Q: What does r²SCAN give for diamond (Fd-3m) with Si on 0.781% of the C sites (1.4×10²¹ cm⁻³) (periodic array of neutral dopants, at the undoped r2SCAN lattice, no spin-orbit coupling) (remark: not checked against measurements)?
A: The dopant scattering potential for electrons (rms matrix element times cell volume, between states 0.88 Å⁻¹ apart and 0.00 eV from the band edge) is 23 eV Å³.

Q: What does TASK on r2SCAN geometries give for rhombohedral (R3m) InGaZnO4 in which 6.25% of the In is replaced by Y ([Y] = 7.7×10²⁰ cm⁻³) (crystalline, Ga and Zn in distinct layers, ordered neutral dopants, lattice constants fixed at pristine r2SCAN values, SOC neglected) (remark: not checked against measurements)?
A: The dopant scattering potential for electrons (rms matrix element times cell volume, between states 0.60 Å⁻¹ apart and 1.09 eV from the band edge) is 45 eV Å³.

Q: What does TASK on r2SCAN geometries give for α-Ga2O3 (R-3c) with Hf on 3.12% of the Ga sites (1.3×10²¹ cm⁻³) (periodic array of neutral dopants, at the undoped r2SCAN lattice, no spin-orbit coupling) (remark: not checked against measurements)?
A: The dopant scattering potential for electrons (rms matrix element times cell volume, between states 0.70 Å⁻¹ apart and 1.31 eV from the band edge) is 38 eV Å³.

Task: estimate the TASK on r2SCAN geometries result for Zr_Ge-doped rutile-type GeO2 (P42/mnm) at 6.25% Ge-site occupancy (2.2×10^21 cm^-3) (periodic dopants in charge state q = 0, undoped lattice parameters from r2SCAN, w/o SOC) (remark: not checked against measurements).
Answer: dopant scattering potential for electrons (rms matrix element times cell volume, between states 0.90 Å⁻¹ apart and 1.89 eV from the band edge) 19 eV Å³

Task: estimate the HSE06 on r2SCAN geometries result for cubic SrTiO3 (Pm-3m) containing 2.1×10²¹ cm⁻³ substitutional Sb on Ti sites (12.5% site fraction) (periodic dopants in charge state q = 0, undoped lattice parameters from r2SCAN, w/o SOC) (remark: not checked against measurements; forms that distort the whole host were lower).
Answer: dopant scattering potential for electrons (rms matrix element times cell volume, between states 0.80 Å⁻¹ apart and 0.09 eV from the band edge) 110 eV Å³

Task: estimate the r²SCAN result for InGaZnO4 (R3m) with Sc on 11.1% of the Ga sites (1.4×10²¹ cm⁻³) (crystal with Ga and Zn in separate layers, periodic array of neutral dopants, at the undoped r2SCAN lattice, no spin-orbit coupling) (remark: not checked against measurements).
Answer: dopant scattering potential for electrons (rms matrix element times cell volume, between states 0.73 Å⁻¹ apart and 1.51 eV from the band edge) 59 eV Å³

Q: What does LAK on r2SCAN geometries give for beta-Ga2O3 (C2/m) containing 1.6×10²¹ vanadium atoms per cubic centimeter in place of 4.17% of its gallium atoms (periodically repeated neutral dopants, site with 6 O neighbors and point symmetry m, r2SCAN lattice constants of the pristine host, no SOC) (remark: not checked against measurements)?
A: The dopant scattering potential for electrons (rms matrix element times cell volume, between states 0.67 Å⁻¹ apart and 1.21 eV from the band edge) is 44 eV Å³.

Task: estimate the r²SCAN result for the P42/mnm phase of SnO2 in which selenium substitutes for 1.04% of the oxygen atoms (5.7×10²⁰ dopants per cm³) (periodic array of neutral dopants, undoped r2SCAN lattice, site symmetry m, no SOC) (remark: not checked against measurements; another form is close in energy, and other methods may prefer it).
Answer: dopant scattering potential for electrons (rms matrix element times cell volume, between states 0.57 Å⁻¹ apart and 1.07 eV from the band edge) 38 eV Å³

Q: What does r²SCAN give for the P63mc phase of GaN incorporating 2.7×10²¹ Al atoms per cm³ in place of 6.25% of its Ga atoms (periodic dopants in charge state q = 0, undoped lattice parameters from r2SCAN, w/o SOC) (remark: not checked against measurements)?
A: The dopant scattering potential for electrons (rms matrix element times cell volume, between states 0.61 Å⁻¹ apart and 1.21 eV from the band edge) is 18 eV Å³.

Task: estimate the TASK on r2SCAN+rVV10 geometries result for Te-doped 2H-MoSe2 (P63/mmc) with 1% of Se sites substituted (3.2×10²⁰ cm⁻³) (bulk layered material, ordered neutral dopants, lattice constants fixed at pristine r2SCAN+rVV10 values, SOC neglected) (remark: not checked against measurements).
Answer: dopant scattering potential for electrons (rms matrix element times cell volume, between states 0.76 Å⁻¹ apart and 0.00 eV from the band edge) 6 eV Å³

Task: estimate the r²SCAN result for GaAlAs2 (P-4m2) with Si on 6.25% of the Ga sites (6.8×10²⁰ cm⁻³) (ordered alloy, periodic array of neutral dopants, at the undoped r2SCAN lattice, no spin-orbit coupling) (remark: not checked against measurements).
Answer: dopant scattering potential for electrons (rms matrix element times cell volume, between states 1.11 Å⁻¹ apart and 0.00 eV from the band edge) 94 eV Å³

Task: estimate the HSE06 on r2SCAN geometries result for R3m-phase InGaZnO4 doped on the Zn site at Sr/(Sr + Zn) = 11.1 at.% (1.4×10²¹ Sr atoms/cm³) (crystalline, Ga and Zn in distinct layers, ordered neutral dopants, lattice constants fixed at pristine r2SCAN values, SOC neglected) (remark: not checked against measurements).
Answer: dopant scattering potential for electrons (rms matrix element times cell volume, between states 0.73 Å⁻¹ apart and 1.51 eV from the band edge) 20 eV Å³

Task: estimate the r2SCAN on r2SCAN+rVV10 geometries result for 2H-MoS2 (P63/mmc) doped on the S site to Te/(Te + S) = 6.25% (2.3×10²¹ cm⁻³) (bulk layered material, ordered neutral dopants, lattice constants fixed at pristine r2SCAN+rVV10 values, SOC neglected) (remark: not checked against measurements).
Answer: dopant scattering potential for electrons (rms matrix element times cell volume, between states 1.14 Å⁻¹ apart and 0.02 eV from the band edge) 15 eV Å³

Q: What does r²SCAN give for cubic SrTiO3 (Pm-3m) with Y on 6.25% of the Sr sites (1.0×10²¹ cm⁻³) (periodic array of neutral dopants, at the undoped r2SCAN lattice, no spin-orbit coupling) (remark: not checked against measurements; forms that distort the whole host were lower)?
A: The dopant scattering potential for electrons (rms matrix element times cell volume, between states 0.80 Å⁻¹ apart and 0.09 eV from the band edge) is 5 eV Å³.

Task: estimate the LAK on r2SCAN geometries result for Si3Ge (space group P-4m2) with 12.5% of the Ge atoms replaced by Pb (1.5×10²¹ cm⁻³) (periodically doped ordered alloy, neutral impurities, r2SCAN cell parameters from before doping, excluding SOC) (remark: not checked against measurements).
Answer: dopant scattering potential for electrons (rms matrix element times cell volume, between states 1.14 Å⁻¹ apart and 0.20 eV from the band edge) 50 eV Å³

Task: estimate the LAK on r2SCAN geometries result for cubic ZnS (F-43m) containing 8.0×10²⁰ cm⁻³ substitutional I on S sites (3.12% site fraction) (periodic dopants in charge state q = 0, undoped lattice parameters from r2SCAN, w/o SOC) (remark: not checked against measurements).
Answer: dopant scattering potential for electrons (rms matrix element times cell volume, between states 0.58 Å⁻¹ apart and 1.17 eV from the band edge) 72 eV Å³